Simulation summary

Compound; Symmetry; Case; Theory; Remark; Result
ordered Hf0.5Zr0.5O2; Pc; substitutional Cu impurity at the Hf site (Cu_Hf), polar orthorhombic phase, Hf and Zr in alternate (001) planes, charge +1, spin 2, about C1 symmetry, nucleus: O with 1 Cu at 1.95 Å, 1 Hf at 2.13 Å and 2 Zr at 2.15 to 2.28 Å, 1.95 Å from the atom with the most spin; PBEsol on HSE06 geometries; "this charge is never the stable one; a lower, rearranged state exists; not a gapped ground state in this method"; "isotropic ¹⁷O hyperfine coupling a -11.6 MHz; axial ¹⁷O hyperfine coupling b (A∥ = a + 2b) -8.02 MHz; quadrupole coupling eQVzz/h of ¹⁷O -3.27 MHz; net spin on the atom (in its Voronoi cell) 0.199 electrons"
Ta3AlC2 MAX phase; -; r2SCAN structure; DFT (PBEsol); -; "ballistic conductance per area (across the (0001) plane) 0.0896 ×10¹⁵ S/m²; ballistic conductance per area (across the (10-10) plane) 0.108 ×10¹⁵ S/m²; ballistic conductance per area (across the (11-20) plane) 0.108 ×10¹⁵ S/m²; ballistic conductance per area (across the (10-11) plane) 0.108 ×10¹⁵ S/m²"
bare Co(0001) substrate; -; ordered monolayer of the thiol C4H10S (R-SH → RS* + ½ H2, R = butyl), 5.44 molecules per nm², 2 per cell; optB88-vdW on rev-vdW-DF2 geometries; "this kind of calculation missed its lab check; such changes were mostly too negative; noisy by about 0.05 eV"; change in work function on coating -1.59 eV
clean platinum (111) surface; -; full inhibitor layer of acetic acid (bound by AcOH → C2H3O2* + ½ H2), 1.67 nm² cell, 7.2 molecules per nm²; r²SCAN+rVV10; -; "diameter of the widest opening once the most weakly held molecule is removed 2.5 Å; fraction of the surface covered by the molecules' van der Waals spheres 0.98; diameter of the widest opening 0.6 Å; mean height of the molecules' top atoms above the surface 4.6 Å"